Calculated properties

MACE-MPA-0 (machine-learned potential) run on Ba3HfO9Ti2 (Amm2) finished: atomic volume = 14.1 Å^3/atom
DFT-PBEsol run on P4SeTi2 (P-6m2) finished: atomic volume = 22.1 Å^3/atom
PET-OMat-S+D3(BJ) (machine-learned potential) run on GeMgSb2 (Pna21), biaxial ε_∥ = +0.5%, (001) plane finished: atomic volume = 31.4 Å^3/atom
DFT-PBE run on AlAsInP (P3m1) finished: atomic volume = 25.2 Å^3/atom